Simulation summary

| formula | symmetry | method | result | expt. |
|---|---|---|---|---|
| NaHP2O6 | R32 | DFT-PBEsol | density 4.117 g/cm³; mean distance to the nearest neighbour 1.720 Å; lattice constant a 4.624 Å; lattice constant c 11.89 Å; mean distance from the Na site to its 3 nearest neighbours 1.992 Å | - |
| ScGaO3 | R-3 | DFT-PBE | density 4.902 g/cm³; mean distance to the nearest neighbour 1.991 Å; lattice constant a 5.220 Å; lattice constant c 14.01 Å; mean distance from the Sc site to its 6 nearest neighbours 2.140 Å | - |
| CoTe2 | P-3m1 | rev-vdW-DF2 | density 7.767 g/cm³; mean distance to the nearest neighbour 2.546 Å; lattice constant a 3.761 Å; lattice constant c 5.483 Å; shortest distance from Co to another atom 2.546 Å | a = 3.78, c = 5.4 Å (CdI2 type (C6)); CoTe2 (marcasite, Pnnm): density 8 g/cm³ (from X-ray cell) |
| A-type Sc2O3 | - | DFT-PBEsol | density 4.238 g/cm³; mean distance to the nearest neighbour 2.092 Å; lattice constant a 3.355 Å; lattice constant c 5.544 Å; shortest distance from Sc to another atom 2.020 Å | Sc2O3 (Ia-3): density 3.86 g/cm³ (calculated theoretical (pore-free) density) |
| Na2Al2SiPb | P4mm | DFT-PBE | density 3.886 g/cm³; mean distance to the nearest neighbour 2.851 Å; lattice constant a 4.289 Å; lattice constant c 7.787 Å; mean distance from the Pb site to its 4 nearest neighbours 2.895 Å | - |
| GeSnAs2 | R3m | PBE+D3(BJ) | density 4.877 g/cm³; mean distance to the nearest neighbour 2.597 Å; lattice constant a 3.964 Å; lattice constant c 25.61 Å; mean distance from the Ge site to its 3 nearest neighbours 2.572 Å | - |
| cubic perovskite PbSnO3 | Pm-3m | DFT-PBEsol | density 9.187 g/cm³; mean distance to the nearest neighbour 2.205 Å; lattice constant a 4.073 Å; mean distance from the Sn site to its 6 nearest neighbours 2.037 Å | PbSnO3 (phase not stated): density 8.1 g/cm³ |
| NiCu2 | I4/mmm | DFT-PBE | density 8.909 g/cm³; mean distance to the nearest neighbour 2.519 Å; lattice constant a 2.536 Å; lattice constant c 10.77 Å; mean distance from the Ni site to its 12 nearest neighbours 2.525 Å | - |
| ZrSSe | P3m1 | PBE+D3(BJ) | density 4.879 g/cm³; mean distance to the nearest neighbour 2.595 Å; lattice constant a 3.681 Å; lattice constant c 5.868 Å; mean distance from the Zr site to its 6 nearest neighbours 2.618 Å | - |
| SnO2 | P3_221 | DFT-PBE | density 4.550 g/cm³; mean distance to the nearest neighbour 1.971 Å; lattice constant a 5.464 Å; lattice constant c 6.382 Å; mean distance from the Sn site to its 4 nearest neighbours 1.975 Å | SnO2 (phase not stated): density 6950 kg/m³ (tetragonal) |
| SrSnS2 | Pmm2 | DFT-PBEsol | density 4.403 g/cm³; mean distance to the nearest neighbour 2.842 Å; lattice constant a 4.143 Å; lattice constant b 5.861 Å; lattice constant c 4.201 Å; mean distance from the Sr site to its 6 nearest neighbours 2.947 Å | - |
| Cd3SSe2 | P3m1 | DFT-PBE | density 5.113 g/cm³; mean distance to the nearest neighbour 2.625 Å; lattice constant a 4.320 Å; lattice constant c 10.59 Å; mean distance from the Cd site to its 4 nearest neighbours 2.647 Å | - |
| Sr2WO4 | I4/mmm | DFT-PBEsol | density 7.267 g/cm³; mean distance to the nearest neighbour 2.115 Å; lattice constant a 3.888 Å; lattice constant c 12.79 Å; mean distance from the W site to its 6 nearest neighbours 1.993 Å | - |
| KVO2S | P4mm | DFT-PBE | density 2.972 g/cm³; mean distance to the nearest neighbour 2.096 Å; lattice constant a 3.662 Å; lattice constant c 6.420 Å; mean distance from the V site to its 5 nearest neighbours 1.922 Å | - |
| hexagonal WSi2 | P6_222 | DFT-PBE | density 9.754 g/cm³; mean distance to the nearest neighbour 2.579 Å; lattice constant a 4.615 Å; lattice constant c 6.645 Å; shortest distance from W to another atom 2.591 Å | density 10.12 g/cm³ (CrSi2 type (C40), X-ray density), a = 4.614, c = 6.414 Å (CrSi2 type, hexagonal, 300 K) |
| PdPtSe2 | C2/m | PBE+D3(BJ) | density 10.01 g/cm³; mean distance to the nearest neighbour 2.439 Å; lattice constant a 12.74 Å; lattice constant b 3.743 Å; lattice constant c 6.486 Å; β of the conventional cell 99.66 ° | - |
| LiOsSn2O6 | Fm-3m | DFT-PBE | density 7.166 g/cm³; mean distance to the nearest neighbour 2.092 Å; lattice constant a 7.893 Å; mean distance from the Sn site to its 12 nearest neighbours 2.792 Å | - |
| Ba3AsSb | Pm-3m | DFT-PBEsol | density 4.408 g/cm³; mean distance to the nearest neighbour 3.314 Å; lattice constant a 6.120 Å; mean distance from the Ba site to its 2 nearest neighbours 3.060 Å | - |
| YPdC2 | Amm2 | DFT-PBE | density 6.581 g/cm³; mean distance to the nearest neighbour 1.877 Å; lattice constant a 3.582 Å; lattice constant b 4.763 Å; lattice constant c 6.487 Å; mean distance from the Pd site to its 4 nearest neighbours 2.119 Å | - |
| Sn2SSe3 | P3m1 | PBE+D3(BJ) | density 5.937 g/cm³; mean distance to the nearest neighbour 2.752 Å; lattice constant a 3.771 Å; lattice constant c 11.50 Å; mean distance from the Sn site to its 6 nearest neighbours 2.767 Å | - |
| Ti3V3GeSi2 | P-62m | DFT-PBE | density 5.296 g/cm³; mean distance to the nearest neighbour 2.538 Å; lattice constant a 6.730 Å; lattice constant c 3.399 Å; mean distance from the V site to its 12 nearest neighbours 2.790 Å | - |
| Si2SeCTe5 | P3m1 | rev-vdW-DF2 | density 5.900 g/cm³; mean distance to the nearest neighbour 2.727 Å; lattice constant a 3.943 Å; lattice constant c 16.41 Å | - |
| Ru2CoNi | P3m1 | DFT-PBE | density 10.57 g/cm³; mean distance to the nearest neighbour 2.528 Å; lattice constant a 2.660 Å; lattice constant c 8.196 Å; mean distance from the Co site to its 12 nearest neighbours 2.589 Å | - |
| Bi2TeO6 | Cmce | DFT-PBEsol | density 8.830 g/cm³; mean distance to the nearest neighbour 2.073 Å; lattice constant a 5.388 Å; lattice constant b 16.57 Å; lattice constant c 5.406 Å; mean distance from the Te site to its 6 nearest neighbours 1.946 Å | - |